amorphous RuO2 film on Ru(0001) bearing 3.8 OH/nm² (model of the native oxide on Ru), reaction SiMe2(NMe2)2 → SiC6H18N2(H)* (in which the surface's O-H bond parts, with what it took from the surface in brackets; SiMe2(NMe2)2 = bis(dimethylamino)dimethylsilane), slab cell with a surface area of 1.57 nm² by r2SCAN+rVV10 (remark: not checked against measurements; one patch of a glass that a learned potential made) → energy change of reaction from isolated reactants to adsorbed products -1.72 eV
α-cristobalite SiO2(101) terminated by 4.9 non-geminal single silanol groups per nm², reaction O-Hf(NEt2)3* + O → O-Hf(NEt2)2(NEtCHMe)* + OH (hydrogen abstraction by a radical; following O-H* + Hf(NEt2)4 → O-Hf(NEt2)3* + HNEt2; the grafted Hf is bonded to one O and one OH of the surface), lateral cell area of 1.63 nm² by HSE06-D3(BJ)//r2SCAN+rVV10 (remark: not checked against measurements) → overall reaction energy, from separated reactants to separated products -0.64 eV
bare Ru(0001) slab, reaction SiMe2(tBu)(NMe2) → C8H20NSi* + H* (by C-H scission; SiMe2(tBu)(NMe2) = (tert-butyl)(dimethylamino)dimethylsilane), slab cell with a surface area of 1.01 nm² by rev-vdW-DF2//r2SCAN+rVV10 (remark: not checked against measurements) → ΔEr for forming the adsorbed products from the non-interacting reactants, with the surface annealed -1.76 eV
*Co(CH3)Cl + *H → *CoCl + *CH4 on the mixed Al/Co-terminated CoAl(110) surface by RPBE//rev-vdW-DF2 (remark: this method puts whole depositions too far uphill; the program warned about an electronic state) → ΔrE for separately adsorbed species -0.81 eV
otherwise H-covered Ge(001)-2×1 with its in-plane lattice constant strained by −1.5%, reaction Cl* + H* → HCl(g) (recombinative desorption) with one atom from each of two neighbouring top atoms that aren't dimerised (GeH-Cl and GeH-H), lateral cell area of 2.48 nm² by r2SCAN+rVV10 (remark: not checked against measurements) → reaction energy to the separated products 0.54 eV, ΔEr to the adsorbed product state, prior to desorption 0.38 eV, product desorption energy 0.16 eV
the reaction CH2CHCCH* + O* → CHCHCCH* + OH* on Rh(211) by r2SCAN+rVV10//rev-vdW-DF2 (remark: not checked against measurements; the slab's lower magnetic state isn't used) → ΔrE for separately adsorbed species -0.27 eV
bare W(110), reaction AlMe3 → AlMe2* + Me* (AlMe3 = trimethylaluminium), 1.13 nm² cell by RPBE//r2SCAN+rVV10 (remark: not checked against measurements; other bonds change too) → ΔEr for forming the adsorbed products from the non-interacting reactants, with the surface annealed -1.49 eV
decomposition of adsorbed C2H5 to adsorbed CH3 and adsorbed CH2 on the Co(0001) surface by RPBE//rev-vdW-DF2 (remark: not checked against measurements) → ΔrE for separately adsorbed species 0.23 eV
amorphous phase of Y2O3, reaction Y-O + H2O → Y-OH + H-O of one molecule with one Y-O bond, for cleavage of one 2.32 Å bond selected for a low transition-state energy, where the attacked Y has 6 O neighbors and the departing O has 3 Y neighbors, with angles of 96° and 131° to the bond at that O by PBE0-D3(BJ) on r2SCAN+rVV10 geometries (remark: the same calculation in r2SCAN+rVV10 missed its lab check on reaction energies; a learned potential made the glass; other bonds change too; the search is unsure in glasses with a metal; the molecule falls apart with no barrier) → overall reaction energy from the free gas molecule and guest-free glass to the product (negative if downhill) -1.40 eV
TaI2* + H* → TaI* + HI* on Si-terminated TaSi2(10-12) by rev-vdW-DF2 (remark: this method puts whole depositions too far uphill; the surface itself rearranges) → ΔrE for separately adsorbed species 1.63 eV
the reaction AlH(CH3)2* + RhCl(CO)2* → AlH(CH3)2Cl* + Rh(CO)2* on Al/Rh-terminated RhAl(110) by optB88-vdW//rev-vdW-DF2 (remark: this method puts whole depositions too far uphill; a bond is so stretched that an adsorbate may be little more than its pieces) → ΔrE for separately adsorbed species -0.74 eV
fluorinated β-Ga2O3 (010) surface with an F coverage of 11.6 nm⁻², ligand transfer F* + Ga(CH3)3 → CH3* + GaF(CH3)2, which hands CH3 to a top Ga atom (originally bonded to 3 F and 2 O), A = 1.37 nm² per surface cell by rev-vdW-DF2//r2SCAN+rVV10 (remark: not checked against measurements; the product has a lower form; the surface is metastable, as it has a lower form) → net reaction energy including product desorption, relative to the separated reactants 0.15 eV, E_des of the gaseous product 2.51 eV
OH-terminated α-Al2O3(0001) with a bridging-OH coverage of 15.3 per nm², reaction O-AlMe(OiPr)* + O3 → O-Al(OiPr)(OOOMe)* (oxidant's insertion; following O-H* + AlMe2(OiPr) → O-AlMe(OiPr)* + CH4; the grafted Al is bonded to one O and one OH of the surface), lateral cell area of 1.37 nm² by ωB97M-V//r2SCAN+rVV10 (remark: not checked against measurements) → ΔE_rxn from the separated reactants to the product -3.88 eV, reaction energy ΔE, separated reactants → product, at the most favorable site found -3.91 eV
otherwise H-saturated Si(110), reaction BH3(g) → BH2* + H* (dissociative adsorption) at two top atoms that surface each other across a trough (bare Si and bare Si), lateral cell area of 1.25 nm² by ωB97M-V//r2SCAN+rVV10 (remark: not checked against measurements) → ΔE_rxn from the separated reactants to the product -2.33 eV
dissociation of adsorbed NO into adsorbed N and O on Si-terminated Mo3Si(110) by optB88-vdW//rev-vdW-DF2 (remark: not checked against measurements) → ΔrE for separately adsorbed species -2.15 eV
clean (001) surface of silicon with 2×1 periodicity, reaction Ga (second layer) + Si (top layer) → Ga (top layer) + Si (second layer) (direct exchange between the top two layers; the two bonded atoms swap places directly, with no adatom or vacancy to help), lateral cell area of 2.36 nm² by r2SCAN+rVV10 (remark: not checked against measurements; a bare dimer is flat rather than buckled in some state) → energy change of the reaction -0.57 eV, reaction energy into the product at the optimal site identified -0.66 eV